DFT results

Task: estimate the r²SCAN result for Ba1 Zn2 in C2/c.
Answer: plasma energy 3.5 eV, root mean square Fermi speed 0.50 ×10⁶ m/s, states of both spins at Fermi level 0.50 per eV per atom, electron phonon coupling lambda 0.74, transport electron phonon coupling 0.80 and phonon energy below which half of the transport coupling lies 6.3 meV

Task: estimate the r²SCAN result for Ba3 O9 Ru2 Zn1 in P$\bar{3}$m1 (T = 600 K).
Answer: median free path (heat carriers) 9.3 nm, median speed (heat carriers) 2.9 km/s and median lifetime (heat carriers) 2.8 ps

Task: estimate the r²SCAN + SOC result for holes in the valence band of Ag1 Bi1 Sr2 in Fm$\bar{3}$m (remark: The undoped crystal's own electrons and holes change the coefficient by 10 μV/K or more up to 10¹⁹ per cm³ at 300 K, up to 10²⁰ at 600 K and up to 10²⁰ at 900 K, and the second set's often at heavier doping and lower temperature too. Those values, of which some even have their sign reversed, hang on the gap, and on giving electrons and holes the same relaxation time. r2SCAN usually makes a gap too narrow. HSE06 gives these bands a gap of 0.04 eV).
Answer: Seebeck coefficient at 900 K (doping 1e+18 per cm³) -26 μV/K, Seebeck coefficient at 900 K (doping 1e+19 per cm³) -13 μV/K, Seebeck coefficient at 900 K (doping 1e+20 per cm³) 88 μV/K and Seebeck coefficient at 900 K (doping 1e+21 per cm³) 90 μV/K

Task: estimate the r²SCAN result for S4 Si1 Zn2 in I$\bar{4}$2m.
Answer: vibrational free energy (50 K) 47 meV/atom, vibrational free energy (100 K) 44 meV/atom, vibrational free energy (200 K) 30 meV/atom, vibrational free energy (298 K) 7 meV/atom, vibrational free energy (600 K) -104 meV/atom and vibrational free energy (1000 K) -308 meV/atom

Q: What does r²SCAN + SOC give for mobile electrons in O9 Sr3 W2 in R$\bar{3}$c (remark: The electrons are so heavy that they may hop rather than move in bands, which the calculation assumes)?
A: The Seebeck coefficient at 600 K (doping 1e+18 per cm³) is -796 μV/K, the Seebeck coefficient at 600 K (doping 1e+19 per cm³) is -598 μV/K, the Seebeck coefficient at 600 K (doping 1e+20 per cm³) is -399 μV/K and the Seebeck coefficient at 600 K (doping 1e+21 per cm³) is -199 μV/K.

Q: What does HSE06 + SOC give for mobile electrons in β-Li$_{3}$BN$_{2}$?
A: The Seebeck coefficient at 900 K (doping 1e+18 per cm³) is -667 μV/K, the Seebeck coefficient at 900 K (doping 1e+19 per cm³) is -469 μV/K, the Seebeck coefficient at 900 K (doping 1e+20 per cm³) is -274 μV/K and the Seebeck coefficient at 900 K (doping 1e+21 per cm³) is -108 μV/K.

Task: estimate the HSE06 + SOC result for mobile electrons in As3 Ca3 Ga1 in Pnma.
Answer: Seebeck coefficient at 300 K (doping 1e+18 per cm³) -465 μV/K, Seebeck coefficient at 300 K (doping 1e+19 per cm³) -270 μV/K, Seebeck coefficient at 300 K (doping 1e+20 per cm³) -97 μV/K and Seebeck coefficient at 300 K (doping 1e+21 per cm³) -16 μV/K

Q: What does r²SCAN give for N5 Nb1 Sr5 in Pbcm (T = 600 K)?
A: The median free path (heat carriers) is 13 nm, the median speed (heat carriers) is 2.6 km/s and the median lifetime (heat carriers) is 4.6 ps.

Q: What does r²SCAN+U give for Ba10 Mn1 O20 Ru4 in I4/mmm?
A: The vibrational free energy (50 K) is 48 meV/atom, the vibrational free energy (100 K) is 45 meV/atom, the vibrational free energy (200 K) is 32 meV/atom, the vibrational free energy (298 K) is 10 meV/atom, the vibrational free energy (600 K) is -97 meV/atom and the vibrational free energy (1000 K) is -298 meV/atom.

Task: estimate the r²SCAN + SOC result for holes in the valence band of Cd1 Mg2 O3 in P$\bar{3}$m1.
Answer: highest power factor over relaxation time (300 K) 62 ×10¹⁰ W/(m K² s), highest power factor over relaxation time (600 K) 96 ×10¹⁰ W/(m K² s) and highest power factor over relaxation time (900 K) 110 ×10¹⁰ W/(m K² s)

Q: What does r²SCAN + SOC give for mobile electrons in Cu4 Te4 Ti1 in I$\bar{4}$2m (remark: The undoped crystal's own electrons and holes change the coefficient by 10 μV/K or more up to 10¹⁹ per cm³ at 900 K, and the second set's often at heavier doping and lower temperature too. Those values hang on the gap, and on giving electrons and holes the same relaxation time. r2SCAN usually makes a gap too narrow. HSE06 gives these bands a gap of 1.47 eV)?
A: The Seebeck coefficient at 300 K (doping 1e+18 per cm³) is -584 μV/K, the Seebeck coefficient at 300 K (doping 1e+19 per cm³) is -386 μV/K, the Seebeck coefficient at 300 K (doping 1e+20 per cm³) is -197 μV/K and the Seebeck coefficient at 300 K (doping 1e+21 per cm³) is -67 μV/K.

Task: estimate the r²SCAN+rVV10 result for Rb1 S2 Tb1 in R$\bar{3}$m (T = 600 K).
Answer: lattice thermal conductivity within one 100 nm grain (a) 2.0 W/(m K), lattice thermal conductivity within one 100 nm grain (b) 2.0 W/(m K) and lattice thermal conductivity within one 100 nm grain (c) 1.1 W/(m K)

Q: What does r²SCAN + SOC give for BeSiSb2 in I-42d (remark: The undoped crystal's own electrons and holes change the coefficient by 10 μV/K or more up to 10¹⁸ per cm³ at 600 K and up to 10¹⁹ at 900 K, and the second set's often at heavier doping and lower temperature too. Those values hang on the gap, and on giving electrons and holes the same relaxation time. r2SCAN usually makes a gap too narrow. HSE06 gives these bands a gap of 0.73 eV)?
A: The undoped Seebeck coefficient (300 K) is 148 μV/K, the undoped Seebeck coefficient (600 K) is 86 μV/K and the undoped Seebeck coefficient (900 K) is 61 μV/K.

Task: estimate the r²SCAN result for Ca2GaNbO6 in P21/c (at 300 K).
Answer: median free path (heat carriers) 24 nm, median speed (heat carriers) 3.8 km/s and median lifetime (heat carriers) 6.1 ps

Task: estimate the r²SCAN result for Au2 F8 Mg1 in P2$_{1}$/c.
Answer: isochoric specific heat at 298 K 0.395 J/(g K)

Task: estimate the r²SCAN+U and HSE06 result for K2Co(SeO4)2·2H2O in P-1.
Answer: strongest infrared line 3403 cm-1, strongest infrared line's intensity 2052 km/mol, total infrared intensity 10500 km/mol and highest polar longitudinal frequency 3589 cm-1

Task: estimate the r²SCAN result for alpha-ZnP2 in P43212 (remark: signs depend on the cell's orientation).
Answer: electrons' part of the Pockels coefficient (r41) 0.00 pm/V

Q: What does r²SCAN give for Ag1 Cd1 Ga1 Te3 in Cm?
A: The band gap's slope at 300 K (by thermal expansion) is -0.05 meV/K, the band gap's zero point shift (by thermal expansion) is -8 meV and the band gap's shift at 300 K (by thermal expansion) is -17 meV.

Task: estimate the r²SCAN result for Cl1 O3 Rb1 U1 in P2$_{1}$/m (T = 300 K).
Answer: frequency below which heat is carried in 100 nm grains (50%) 72 cm-1 and frequency below which heat is carried in 100 nm grains (90%) 503 cm-1

Task: estimate the r²SCAN result for SrHo2S4 in Pnma (at 300 K).
Answer: frequency below which heat is carried in 100 nm grains (50%) 53 cm-1 and frequency below which heat is carried in 100 nm grains (90%) 118 cm-1

Task: estimate the r²SCAN result for As1 Ge1 P1 Zn1 in Cc (remark: signs depend on the cell's orientation).
Answer: piezoelectric stress coefficient (e11) -0.08 C/m², piezoelectric stress coefficient (e12) -0.03 C/m², piezoelectric stress coefficient (e13) -0.04 C/m², piezoelectric stress coefficient (e15) 0.07 C/m², piezoelectric stress coefficient (e24) -0.07 C/m² and piezoelectric stress coefficient (e26) 0.03 C/m²

Q: What does r²SCAN+U give for Al1 Cr2 In1 O6 in R3 (T = 600 K)?
A: The cubic forces at classical thermal displacements percent of harmonic is 19, the four phonon percent of heat carrying phonons scattering is 5 and the tunnelling percent of conductivity is 7.

Q: What does r²SCAN give for MgCrN2 in P63/mmc (at 300 K)?
A: The lattice thermal conductivity (a) is 60 W/(m K), the lattice thermal conductivity (b) is 60 W/(m K) and the lattice thermal conductivity (c) is 40 W/(m K).

Task: estimate the r²SCAN result for Ag1 F6 Te1 in Fm$\bar{3}$m.
Answer: states at Fermi level with spin-orbit coupling 0.18 per eV per atom